According to r2SCAN+rVV10, pyrite-type MgSe2 has a volume of 22 Å3/atom.